La-doped rutile TiO<sub>2</sub> with 2 La replacing Ti and 1 O vacancy per 8 formula units, lowest arrangement found, (101) film clamped to the lattice of SnO2, space group P1 by r2SCAN+rVV10 (remark: not checked against measurements; the rutile cell is probably only metastable; the rutile cell is partly reconstructed; for one orientation of the dopants) → oxygen character of the valence-band-edge states 0.95, Ti contribution to the conduction band minimum 0.91, O contribution to the conduction band minimum 0.08
H-covered Si(110), reaction Si3H8(g) + H* → Si2H5* + SiH4(g) (exchange with a surface group; the molecule's Si atom gives one of its own H atoms to the leaving group, and takes the surface's) at a surface Si atom, 1.25 nm² cell by transition-state theory on ωB97M-V//r2SCAN+rVV10 with a CCSD(T) cluster correction (remark: not checked against measurements) → log10(rate/s⁻¹) per free site from the gas at 1 Torr, 400 °C -9.8, log10(rate/s⁻¹) per free site from the gas at 1 Torr, 600 °C -7.2, log10(rate/s⁻¹) per free site from the gas at 1 Torr, 800 °C -5.5, log10(rate/s⁻¹) per free site from the gas at 1 Torr, 1000 °C -4.3, lg(k/s⁻¹), adsorbed state → TS, at 400 °C -1.2, lg(k/s⁻¹), adsorbed state → TS, at 600 °C 1.9
4H-silicon carbide, H–O complex (H<sub>i</sub>–O<sub>C</sub>), 4H polytype, charge 0, spin 1/2, on the quasi-cubic site of C, about C1 symmetry, nucleus: H with 2 Si at 1.55 to 1.74 Å, part of the defect, 1.74 Å from the atom with the most spin by DD-PBE0 on HSE06 geometries (remark: this charge is never the stable one) → A<sub>iso</sub>(¹H) -49.6 MHz, ¹H anisotropic hyperfine constant b (A∥ = a + 2b) 17.0 MHz, atomic spin population (Voronoi partitioning) 0.085 electrons
reaction cyclo[C(CH2CH3)(SiH)CHCHCHCH]* → cyclo[C(CH2CH3)(Si)CHCHCHCH]* + H* on Ni/Si-terminated NiSi(010) (axes b < a < c) by rev-vdW-DF2 (remark: not checked against measurements) → reaction energy with each species adsorbed separately -0.03 eV
SiF-covered Ni-terminated δ-Ni<sub>2</sub>Si(100), indexed with b < a < c, 1.05 nm² cell by RPBE//rev-vdW-DF2 (remark: not checked against measurements) → mean energy of formation per adspecies at a surface density of 1.0 nm⁻², relative to HF(g), SiH<sub>4</sub>(g) and H<sub>2</sub>(g) -1.69 eV, mean energy of formation per adspecies at a surface density of 3.8 nm⁻², relative to HF(g), SiH<sub>4</sub>(g) and H<sub>2</sub>(g) -1.61 eV, mean energy of formation per adspecies at a surface density of 5.7 nm⁻², relative to HF(g), SiH<sub>4</sub>(g) and H<sub>2</sub>(g) -1.65 eV, mean energy of formation per adspecies at a surface density of 7.6 nm⁻², relative to HF(g), SiH<sub>4</sub>(g) and H<sub>2</sub>(g) -1.61 eV, mean energy of formation per adspecies at a surface density of 9.6 nm⁻², relative to HF(g), SiH<sub>4</sub>(g) and H<sub>2</sub>(g) -1.46 eV, mean energy of formation per adspecies at a surface density of 11.5 nm⁻², relative to HF(g), SiH<sub>4</sub>(g) and H<sub>2</sub>(g) -1.23 eV
Cl-adsorbed RuAl(110) surface in the CsCl structure, 1 Cl atom per cell, 101 Å² surface cell by LAK + Boltzmann transport (remark: the same calculation in r2SCAN missed its lab check on pure metals) → diffusivity of surface scattering, 1 - p (0 if perfectly specular) 0.522, direction-averaged (ρ − ρ<sub>bulk</sub>)·d per surface of a thick film 5.72 μΩ cm nm, surface-scattering contribution to the resistivity–thickness product per surface, thick-film limit, current along [001] 1.71 μΩ cm nm, surface-scattering contribution to the resistivity–thickness product per surface, thick-film limit, current along [1-10] 9.74 μΩ cm nm, effective diffuse-scattering area per defect 11.5 Å², resistivity-thickness product increment from surface defects, per unit areal density (1 nm⁻²), referenced to the clean surface 1.26 μΩ cm nm
HfZrO4 (Pc), Si on Hf's site next to a vacancy of O, polar orthorhombic phase, Hf and Zr in alternate (001) planes, charge +2, on the O site with 2 Hf at 2.04 to 2.14 Å and 1 Zr at 2.17 Å, atom: O with 1 Si at 1.68 Å, 2 Zr at 2.24 to 2.74 Å and 1 Hf at 2.77 Å, 1.7 Å from the defect by HSE06 ΔSCF on r2SCAN geometries (remark: such values missed their lab check) → oxygen 1s core-electron binding energy minus its value at the same site in the defect-free lattice 0.61 eV, O 1s BE shift referenced to the mean over O sites in the pristine host 0.85 eV
cubic nickel monoaluminide (Pm-3m), Mg diffusing by the vacancy mechanism, on Al's site, paired with a vacancy of Al by optB86b-vdW on r2SCAN geometries (remark: not checked against measurements) → vacancy–solute binding energy, positive for attraction 0.09 eV
Mo-doped Σ5 (310)[001] symmetric tilt grain boundary in fcc Rh, substituting for Rh, 4.38 solute atoms per nm² by DFT-r2SCAN → shortest molybdenum-rhodium distance 2.61 Å, Mo solute Bader net charge 1.10 e, normal expansion relative to the clean grain boundary 0.04 Å
copper (100) surface, bare before adsorption, with 11.8 × 10¹⁴ O atoms/cm² adsorbed, reaction 1/2 O2(g) → O(surface), 1.01 nm² cell by rev-vdW-DF2//r2SCAN+rVV10 (remark: r2SCAN+rVV10 missed its lab check; a rebuilt layer, which a real surface needn't reach) → coverage-averaged reaction energy, 0 → this coverage -1.54 eV, incremental reaction energy, averaged from 7.9 per nm² up to this coverage -1.01 eV
clean TiN (100) facet, reaction Mo(NMe2)4 → C8H23MoN4* + H* (by C-H scission, on the surface's metal atoms; Mo(NMe2)4 = tetrakis(dimethylamido)molybdenum) at a full inhibitor layer of bis(dimethylamino)dimethylsilane (bound by SiMe2(NMe2)2 → SiC4H12N* + C2H6N*; 1.1 per nm²), less one molecule per cell,, 1.78 nm² cell by rev-vdW-DF2//r2SCAN+rVV10 (remark: not checked against measurements) → TS energy relative to separated reactants -0.36 eV, energy barrier with respect to the adsorbed state 2.20 eV, inhibitor-induced shift in transition-state energy (inhibited minus uninhibited surface, each at its best site) 2.08 eV, reaction energy with the products still adsorbed, referenced to the separated reactants -2.18 eV
gas-phase ligand exchange Si(CH3)3(N(CH3)2) + AlH3 → SiH(CH3)3 + AlH2(N(CH3)2) by PW6B95-D3(BJ)//ωB97X-D3(BJ) (remark: not checked against measurements) → ΔH‡ (298 K, singlet path, vs. separated reactants) -25.6 kJ mol⁻¹
the gas-phase dissociative electron attachment e⁻ + BCl → B⁻ + Cl by ωB97M-V//ωB97X-D3(BJ) (remark: not checked against measurements) → 0 K thermochemical threshold energy 5.02 eV
amorphous indium gallium zinc oxide with an atomic ratio of In:Ga:Zn = 2:2:1, Ga atom (bonded to 4 O; 2.70 Å from the defect) at interstitial H (charge +1; as a hydroxyl; nearest metals In at 2.4 Å, In at 2.6 Å, Ga at 2.7 Å, In at 3.1 Å and In at 3.3 Å) by DFT-r2SCAN (remark: such values missed their lab check; a learned potential made the glass; includes a lasting rearrangement of the glass) → C_Q(⁷¹Ga) 13.3 MHz, EFG tensor asymmetry 0.31
decomposition of adsorbed Al(CH<sub>3</sub>CH(CH<sub>2</sub>)CH<sub>3</sub>)3F to adsorbed Al(CH<sub>3</sub>CH(CH<sub>2</sub>)CH<sub>3</sub>)3 and adsorbed F on RhAl(110) terminated by both Al and Rh by harmonic transition-state theory on optB88-vdW//rev-vdW-DF2 (remark: the same calculation in rev-vdW-DF2 missed its lab check on barriers) → 200 °C forward rate constant, log10(k/s⁻¹) 0.4, 300 °C forward rate constant, log10(k/s⁻¹) 2.5, 400 °C forward rate constant, log10(k/s⁻¹) 4.0, log10(k<sub>rev</sub>/s⁻¹) at 300 °C, per site at unit coverages 7.6
an isolated pair of neutral H and Pt atoms, lowest electronic state found by scalar-relativistic r2SCAN → energy of the highest occupied orbital at an internuclear distance of 0.3 Å -6.13 eV, energy of the highest occupied orbital at an internuclear distance of 0.35 Å -5.95 eV, energy of the highest occupied orbital at an internuclear distance of 0.4 Å -5.75 eV, energy of the highest occupied orbital at an internuclear distance of 0.45 Å -5.59 eV, energy of the highest occupied orbital at an internuclear distance of 0.5 Å -5.45 eV, energy of the highest occupied orbital at an internuclear distance of 0.6 Å -5.28 eV
gaseous MnOF, name: fluorooxomanganese by ωB97M-V//ωB97X-D3(BJ) (remark: spin-contaminated) → cation energy change on optimisation from the neutral molecule's geometry -0.27 eV, energy change of the anion on relaxation from the neutral geometry -0.13 eV
H<sub>3</sub>O⁺-mediated In–P bond hydrolysis in InCl<sub>2</sub>(H<sub>2</sub>O)–PH<sub>2</sub> (InP cluster model) in aqueous solution, 3 further explicit waters, etchant at 1 mol/L, hydrolysis by PBE0-D3(BJ)/SMD//B3LYP-D4 (remark: this method missed its lab check; includes the metal's uptake of water; the metal may hold too few waters) → ΔG<sub>RC</sub> relative to isolated reactants (T = 25 °C) 20.1 kJ mol⁻¹, relative Gibbs free energy of transition state 1 (H transfer, 25 °C, separated reactants = 0) 62.2 kJ mol⁻¹, ΔG(separated reactants → intermediate) at 25 °C (bond intact, no new groups on the metal other than aqua ligands) 16.5 kJ mol⁻¹, free energy of the second transition state (In–P bond breaking) relative to the isolated reactants at 25 °C 34.9 kJ mol⁻¹, free energy of the product complex with respect to the isolated reactants at 25 °C 28.0 kJ mol⁻¹
amorphous indium gallium zinc oxide with an atomic ratio of In:Ga:Zn = 1:3:2, O atom (neighbours Ga at 1.84 Å (which has 4 O), Zn at 1.88 Å (4 O), Ga at 1.91 Å (5 O); 3.22 Å from the defect) at interstitial H (charge -1; as H on metal; nearest metals Zn at 1.9 Å, In at 1.9 Å, Ga at 2.6 Å, In at 2.8 Å and Zn at 2.8 Å) by HSE06 ΔSCF on r2SCAN geometries (remark: not checked against measurements; a learned potential made the glass; usually not the lowest form at this charge; includes a lasting rearrangement of the glass; without the cell's charged background, about 0.2 eV higher per unit of positive charge) → O 1s chemical shift in binding energy, referenced to the average of all O sites in the defect-free film 0.25 eV
gaseous SnO(OH), name: hydroxooxotin by ωB97X-D3(BJ) → Hirshfeld charge on Sn 0.53 e, Hirshfeld charge on the terminal O atom bonded to the central Sn -0.29 e, Hirshfeld (stockholder) charge of coordinated OH -0.24 e, Hirshfeld atomic spin population of tin 0.03, Hirshfeld spin population of the monatomic O ligand on the central Sn 0.93, Hirshfeld spin on the coordinated OH group 0.04
wurtzite-structure AlN with an overall cation-site Sc fraction of 25% and the dopants placed only in every other basal plane, stress-free, Al36Sc12N48 cell, uniform polarization reversal through the layered hexagonal structure by DFT (LDA) → spontaneous polarisation along c, taken as half the switched charge 119.6 μC cm⁻²
gas-phase reaction ZnMe(OtBu) → Zn(OtBu) + Me by PBE0-D3(BJ) → Zn-C bond length to the leaving ligand in the reactant 1.905 Å, overall Wiberg-Mayer bond order between the leaving ligand and the rest of the complex 0.67, relaxed bond force constant k<sub>relaxed</sub> for the bond that dissociates 244 N/m, total Bader charge of the departing ligand in the reactant complex -0.34 e, electronic dissociation energy to unrelaxed fragments 355 kJ mol⁻¹
Si-terminated fluorite CoSi2(111) under a thin melt-quenched TaN layer, layer of 44 atoms per nm², mean of 2 samples, cut with its top layer 0.77 Å above the next (Co) layer, 147 Å² surface cell by DFT-r2SCAN (remark: a learned potential made the layer) → mean length of the Co–N bonds joining the added atoms to the substrate 2.08 Å, mean length of the Co–Ta bonds joining the added atoms to the substrate 2.85 Å, mean length of the Si–N bonds joining the added atoms to the substrate 1.81 Å, mean length of the Si–Ta bonds joining the added atoms to the substrate 2.76 Å
90° head-to-tail DW on (011) in o-ZrO<sub>2</sub> (Pca2_1), a twin that exchanges b and c, by the operation (a,c,-b) by DFT-PBEsol (remark: not checked against measurements) → domain wall formation energy (DWE) 502.8 mJ/m², barrier for the whole wall to move one step, with oxygen staying in its cation tetrahedron 94.2 mJ/m², ΔP across the domain wall with O confined to its cation tetrahedron 77.1 μC cm⁻²
Mo(110), with half a layer of O in threefold hollows (2×1), tricarbonyl(2,3-dimethylbutadiene)ruthenium adsorbed, 1.12 nm² cell by transition-state theory on r2SCAN+rVV10 (remark: not checked against measurements; includes a rearrangement of the surface) → activation energy for molecular desorption from the Arrhenius equation at 250 °C 2.32 eV, log10 of the attempt frequency for molecular desorption in s⁻¹ at 250 °C 21.2, log10 of the molecular desorption rate constant in s⁻¹ at 150 °C -6.5, log10 of the molecular desorption rate constant in s⁻¹ at 250 °C -1.2, log10 of the molecular desorption rate constant in s⁻¹ at 350 °C 2.4, log10 of the molecular desorption rate constant in s⁻¹ at 450 °C 4.9
one H2 molecule on free-standing monolayer 1H-MoS2 with two S vacancies, one in each face and as close as they can be by rev-vdW-DF2 on r2SCAN+rVV10 geometries (remark: r2SCAN+rVV10 missed its lab check on the few such cases measured; the molecule can also react with the sheet) → physisorption energy E<sub>phys</sub> (negative if exothermic) -0.069 eV
gas-phase reaction AuMe3(thf) → AuMe3 + THF, thf: tetrahydrofuran by a collision-limit estimate on PBE0-D3(BJ) (remark: not checked against measurements) → log10(k∞,max/s⁻¹) at 200 °C 10.6, log10(k∞,max/s⁻¹) at 300 °C 12.0, log10(k∞,max/s⁻¹) at 400 °C 12.9
cubic osmium monosilicide (Pm-3m), Os-site vacancy (V<sub>Os</sub>) by RPBE + dilute-defect thermodynamics (remark: the same calculation in r2SCAN missed its lab check on diffusion in compounds; uses lower magnetic states in which it wasn't relaxed) → effective formation energy at 300 °C in the stoichiometric crystal 0.97 eV, apparent defect formation energy at 300 °C, 0.2 at.% excess Os 1.93 eV, apparent defect formation energy at 300 °C, 0.2 at.% excess Si 0.00 eV
interstitial O<sub>2</sub> molecule in amorphous In-Ga-Zn oxide (In:Ga:Zn = 4:1:1), Fermi level at the conduction band minimum, against O2 gas by HSE06 (relaxed in HSE06) (remark: a learned potential made the glass; not checked against measurements, and a related check on crystals missed; without dispersion) → standard deviation of the formation energy across sites adjacent to voids in charge state 0 0.32 eV, standard deviation of the formation energy across sites adjacent to voids in charge state -1 0.36 eV, standard deviation of the formation energy across sites adjacent to voids in charge state -2 0.30 eV
Au2TiAl (Fm-3m), r2SCAN structure by PBEsol + Boltzmann transport with a constant mean free path (remark: not checked against measurements; the lattice has imaginary phonons at 295 K in one or more functionals) → [ρ(B) − ρ(0)]/ρ(0) (orbital, B ⊥ J, mean of three axes, Bλ = 100 T nm) 0.44 %, [ρ(B) − ρ(0)]/ρ(0) (orbital, B ⊥ J, mean of three axes, Bλ = 1000 T nm) 9.1 %, three-axis-averaged longitudinal orbital magnetoresistance at Bλ = 100 T·nm 0.34 %, three-axis-averaged longitudinal orbital magnetoresistance at Bλ = 1000 T·nm 6.3 %
hydroxylated (101) surface of α-cristobalite SiO<sub>2</sub>, 4.9 OH nm⁻², all single silanols, reaction O-SiH(NMe2)2* → O-SiH(NMeCH2)* + HNMe2 (hydrogen transfer between ligands; following O-H* + SiH(NMe2)3 → O-SiH(NMe2)2* + HNMe2; the grafted Si is bonded to one O of the surface), 1.63 nm² cell by transition-state theory on ωB97M-V//r2SCAN+rVV10 (remark: not checked against measurements; a lower path may exist) → log10(k/s⁻¹) at 100 °C -22.5, log10(k/s⁻¹) at 200 °C -15.1, log10(k/s⁻¹) at 300 °C -10.3, log10(k/s⁻¹) at 400 °C -6.9
a-In-Zn-O (cation ratio In:Zn = 1:1), In atom (bonded to 5 O at 2.07 to 2.33 Å), defect-free, quenched sample 3 by DFT-r2SCAN (remark: such values missed their lab check, which had only other elements; a learned potential made the glass) → ¹¹⁵In NMR quadrupolar coupling parameter C_Q 237 MHz, EFG tensor asymmetry 0.86